Calculated properties

| Crystal | System | Method | Remark | Result |
|---|---|---|---|---|
| GaN/SiO$_{2}$ heterostructure formed on the polar surfaces of GaN | Ga atom (bonded to 1 H at 1.54 Å and 3 O at 1.81 to 1.87 Å; bonded to the added H; 2.8 Å into the amorphous SiO2 from the interface at the N face (000-1) of GaN) at interstitial H (charge -1; 4.0 Å into the amorphous SiO2 from the interface at the N face (000-1) of GaN) in a stack | r2SCAN ΔSCF on HSE06 geometries | atoms' shifts narrowly missed their lab check; one small model of the interface; atoms move off their sites | Ga 2p core-level shift relative to the same atom in the defect-free structure -0.98 eV |
| clean α-Al$_{2}$O$_{3}$(0001) surface | Cl atom (bonded to Al of the surface) of reacted HCl (split into Cl (on Al) and H (on O)), coverage 0.73 × 10¹⁴ cm⁻² | r2SCAN on r2SCAN+rVV10 geometries | other products may be lower | Bader effective charge of chlorine in the ground state -0.83 e; atoms-in-molecules (AIM) charge on Cl with the core vacancy present and its charge counted 0.04 e; core-hole-induced increase in the adsorbate's Bader electron count (overestimates CT) 0.13 |
| gaseous Ni(CO)2 | name: dicarbonylnickel | CCSD(T)//ωB97X-D3(BJ) | a large triples correction | adiabatic ionisation energy 7.87 eV |
| polar orthorhombic (Pca21) ZrO2 with Gd on 3.12% of the cation sites and Ta on 3.12% of the cation sites | stress-free, one quasi-random Zr30GdTaO64 cell, uniform polarization reversal with the polar and spacer layers swapping roles | DFT-LDA | not checked against measurements | ΔE(reversed − initial), same dopant site occupancy -0.1 meV per formula unit; spontaneous polarization P$_{s}$ (half the switched charge along c) 56.1 μC cm⁻² |
| scission of the Si-N bond of Si(NH$_{2}$)$_{3}$-N(SiH$_{3}$)$_{2}$ (a Si3N4 model cluster) by H$_{2}$PO$_{4}$⁻ in aqueous solution | 3 extra explicit H2O, [etchant] = 1 M, associative pathway | LC-ωPBE-D3(BJ)/SMD//B3LYP-D4 | this method missed its lab check; the change with temperature is unreliable; probably overstates the barrier, as another protonated group would leave first; ωB97M-V's Si-N barriers are far below those from measured etch rates | lg(k/s⁻¹) per bond from Eyring theory at 80 °C and c(etchant) = 1 mol/L 5.1; lg(k/s⁻¹) per bond from Eyring theory at 160 °C and c(etchant) = 1 mol/L 5.6 |
| SiO$_{2}$-capped Si$_{0.75}$Ge$_{0.25}$(001) pseudomorphically strained to silicon | Si atom (bonded to 3 O at 1.63 to 1.65 Å and 1 Si at 2.41 Å; 1.5 Å from the defect's centre; 1.3 Å into the amorphous SiO2 from the interface) at an O vacancy (charge 0; 2.7 Å into the amorphous SiO2 from the interface) in a stack | r2SCAN ΔSCF on HSE06 geometries | atoms' shifts narrowly missed their lab check; one small model of the interface; the alloy is an ordered stand-in; the frozen core made Si's shifts 12% too large in test molecules; includes this model's interface dipole | shift in the silicon 2p core-electron binding energy from its mean inside the pristine Si$_{0.75}$Ge$_{0.25}$ 3.18 eV |
| a free-standing (10-10) film of 6 cation layers cut from wurtzite (P63mc) AlN | in-plane lattice relaxed, with areas as cut, bare | r2SCAN+rVV10 | not checked against measurements | specific surface energy (mean of both faces) 2.6 J/m²; E$_{rel}$ (ref. bulk WZ, P63mc) 421.7 meV per cation; absolute value of the vacuum-level discontinuity across the film 0.00 eV |
| amorphous oxide with a metal composition of In:Ga:Zn = 5:1:3 | 12 non-hydroxyl O atoms (those within 4 Å of the defect) at interstitial H (charge +1; as a hydroxyl; nearest metals Zn at 2.4 Å, In at 2.5 Å, In at 2.8 Å, In at 3.0 Å and In at 3.1 Å) | r²SCAN | not checked against measurements; a learned potential made the glass; without the cell's charged background, about 0.2 eV higher per unit of positive charge | average initial-state O 1s core-level binding energy shift relative to the same atoms in the defect-free structure 0.10 eV |